Calculated properties

* Y₃NiPd₂Al₃ [P6̄]: LDA E_form -0.81 eV per atom
* Pd₂SiGe [Pmc2₁]: LDA (remark: doubtful: it includes the strain energy of another functional's geometry) E_form -0.55 eV per atom
* Sc₈InGaAl₂N₁₂ [P1̄]: PBE E_form -1.37 eV per atom
* GeSi₂C₂Sn [Cm]: MS2 (remark: doubtful: it includes the strain energy of another functional's geometry) E_form 0.46 eV per atom
* CuSnO2 [P4mm], sheet, 1 layer: SevenNet-l3i5 (machine-learned potential) (remark: doubtful: it includes the strain energy of another functional's geometry) E_form -0.83 eV per atom
* ZrGeHf₄O₁₂ [I222]: r2SCAN E_form -3.21 eV per atom
* Ge₂SbGaTe₂Se₃ [P3m1]: LDA (remark: doubtful: it includes the strain energy of another functional's geometry) E_form -0.16 eV per atom
* tetragonal WO3 [P4/ncc]: BLYP (remark: doubtful: it includes the strain energy of another functional's geometry) E_form -2.29 eV per atom; vs experiment: WO3 (monoclinic, P21/c): formation enthalpy = -842.7 kJ/mol (298 K)
* TiCo₂Hg [Fm3̄m]: r2SCAN E_form 0.09 eV per atom
* YSc₅N₆ [P3̄m1]: PBEsol E_form -2.02 eV per atom
* PbZr₃O₈ [Cmmm]: TPSS (remark: doubtful: it includes the strain energy of another functional's geometry) E_form -2.79 eV per atom
* In₃Al₂GaSe₆, freestanding sheet: PBE E_form -0.58 eV per atom
* Ga6TeSe5, sheet: LDA (remark: doubtful: it includes the strain energy of another functional's geometry) E_form -0.46 eV per atom
* TiTa₃Mo₄ [Cmm2]: PBEsol E_form -0.07 eV per atom
* InGaSSe [R3m]: PET-OMAD-S+D3(BJ) (machine-learned potential) E_form -0.52 eV per atom
* ZrTiSi₄ [Amm2]: r2SCAN E_form -0.60 eV per atom